- Ca-In compound Ca2In [Pnma], structure optimized with r2SCAN, axes chosen so that c > a > b: PBEsol + Boltzmann transport with a constant mean free path (remark: the same calculation in r2SCAN missed its lab check) 295 K ordinary Hall coeff. (low field, B along a, − for electrons, + for holes) -2.43 ×10⁻¹⁰ m³/C, ordinary Hall coefficient R_0 at 295 K in a weak field parallel to b (negative for electron-like carriers) -7.74 ×10⁻¹⁰ m³/C, normal Hall coefficient at 295 K in a weak magnetic field parallel to c (negative for n-type conduction) -3.13 ×10⁻¹⁰ m³/C, orientationally averaged weak-field ordinary Hall coefficient at 295 K -4.43 ×10⁻¹⁰ m³/C
- a-InGaZnO4 at a low density of 5.24 g/cm³, O atom (bonded to 1 In and 2 Zn at 1.92 to 2.04 Å), pristine, quenched model 4: r²SCAN with semicore states (remark: such values missed their lab check; a learned potential made the glass; the sign means little, as η is near 1) ¹⁷O quadrupole coupling C_Q (eQV_zz/h) 3.52 MHz
- CaSi2 [R-3m], 0.2 at.% excess Si: r²SCAN + dilute-defect thermodynamics (remark: this method missed its lab check on diffusion in compounds; a lower path may exist) E_a,eff for V_Ca-mediated diffusion along [001] at 300 °C (formation + migration) 5.44 eV, E_a,eff for V_Si-mediated diffusion along [001] at 300 °C (formation + migration) 6.69 eV, effective E_a of diffusion by the divacancy mechanism at 300 °C, c direction, sum of formation and migration energies 4.72 eV, c-axis effective activation energy for diffusion mediated by Ca interstitials at 300 °C, E_f + E_m 7.98 eV
- single Cr atom on freestanding pristine monolayer MoTe2 in the 1H phase: r²SCAN+rVV10 (remark: this method missed its lab check) adsorption energy at the most stable site, relative to the isolated atom (positive = bound) 2.14 eV, E_f at the lowest-energy site (μ_Cr = bulk Cr) 1.61 eV